Simulation summary

DFT-PBEsol gives Pb₄Cd₃Te₃Se₄ (Cm) a formation enthalpy of -0.4 eV per atom. r2SCAN+SOC predicts that Ti₃AuAl₂ (P4/mmm) has a DOS within ~0.2 eV of EF of 0.877 states/eV per atom. rMS-RPBEl predicts that C-site O (O_{C}) in Hf₃CSb (Cmcm) (1 of 6 replaced) (remark: doubtful: it includes the strain energy of another functional's geometry) has a substitutional energy of -2.1 eV. DFT-PBEsol gives a neutral interstitial H atom (Hᵢ) in Fr₂NiF₆ (Fm-3m) (calculated in a cell of 36 atoms) a total spin magnetic moment of the cell of 1.002 μB and a maximum local spin moment of 0.346 μB. DFT-PBEsol gives Ni substituting for Fe in C15 YbFe2 (Fd-3m) (1 in 16) a lattice parameter along the a axis of 6.982 Å, a mean distance between the dopant and its 6 nearest neighbours of 2.530 Å and a relative variation of the volume per atom of 0.146 %. DFT (r2SCAN) gives MnZnFe4O8 (F-43m) (remark: doubtful: the average over energy may be far from the value at the Fermi level itself, and can even change the other way) a DOS within ~0.4 eV of EF of 0.308 states/eV per atom. DFT (r2SCAN) predicts that Li₆Ac₂AsP₃ (Cm) has a transverse wave speed cT in a polycrystalline solid of 2.964 km/s and a Debye temperature derived from elastic moduli of 362.0 K. DFT-PBEsol gives the (110) surface of Mg5Zn (P4/mmm) (6.7 Å film) a work function Φ of 3.7 eV. DFT (r2SCAN) gives Fe3Pt4Ni2 (C2/m) a lattice parameter along the a axis of 8.288 Å, a b of 3.829 Å, a lattice parameter c of 7.958 Å, a crystal density of 14.66 g/cm3, an average nearest-neighbour interatomic distance of 2.587 Å and a conventional unit-cell parameter β of 107.2 degrees. DFT-PBEsol gives the (010) surface of Hf2NiGeSi (C2/m) (3.9 Å film) a work function Φ of 4.4 eV. N12 gives In-site Sn (Sn_{In}) in AgInGeS₄ (I-4) (1 of 5 replaced) (remark: doubtful: the k-mesh, or the interpolation on it, may be too coarse) a total spin magnetic moment of the cell of 0.928 μB. GLLB-SC predicts that ScClI₂ (C2/m) (remark: doubtful) has an average electron effective mass of 2.09 m0. EAM (force field) predicts that Pt2AgCu4 (R3m) has a lowest q = 0 optical phonon frequency ν_opt (minus sign if imaginary) of 27.91 cm⁻¹. hybrid DFT (HSE06) predicts that the (11-20) surface plane of RbLi₂YCl₆ (R-3) (9.7 Å thick layer) has a calculated VBM–CBM gap of 5.9 eV. MACE-MPA-0 (machine-learned potential) predicts that the (010) surface plane of Hf₂CuGe (P2₁/m) (5.6 Å thick layer) has an E_surf of 1.7 J/m². DFT-PBEsol predicts that PdZnF4 (I-4) has a lattice parameter along the a axis of 6.509 Å and a lattice parameter c of 4.382 Å. hybrid DFT (HSE06) predicts that S-site Cl (Cl_{S}) in AgHS (Ama2) (1 of 8 replaced) has a calculated maximum bandgap in the neighbourhood of the Fermi energy of 1.542 eV and a calculated highest occupied to lowest unoccupied eigenvalue gap of 0.000 eV. PET-OMat-S (machine-learned potential) predicts that Ti6C5 (C2/m) has a mean atomic volume of 11 A^3/atom. hybrid DFT (HSE06) predicts that O-site N (N_{O}) (next to 2 Ru) in RuWO₅ (Pmma) (1 of 20 replaced) (remark: doubtful: it includes the strain energy of another functional's geometry) has a substitutional energy of 2.4 eV. r2SCAN+SOC gives the (100) surface plane of silver antimony disulfide (AgSbS₂) (Pnma) (15.4 Å thick layer) (remark: doubtful: it includes the strain energy of another functional's geometry) an E_surf of 0.4 J/m². DFT (r2SCAN) gives Bi-site Sn (Sn_{Bi}) in Ni₅GaBi (P4/mmm) (1 of 4 replaced) a substitutional energy of -0.6 eV. DFT-PBEsol gives Ga-site Ta (Ta_{Ga}) in gallium(III) antimonide (GaSb) (with 3.7% tantalum) (remark: doubtful: the moment doesn't fit the electron count, so bands are partly filled on this k-mesh) a total spin magnetic moment of the cell of 1.75 μB and a maximum local spin moment of 0.884 μB. DFT (LDA) gives the (100) surface plane of Ca₂Cu₂Ga (Immm) (8.5 Å thick layer) a work function Φ of 2.9 eV. DFT (r2SCAN) predicts that Al-site Zn (Zn_{Al}) in antiperovskite Y₃AlC (1 of 8 replaced) has a substitutional energy of 1.0 eV.